| crystal | functional | formation energy per atom [eV per atom] |
|---|---|---|
| monoclinic InNbO4 | r2SCAN+rVV10 | -2.56 |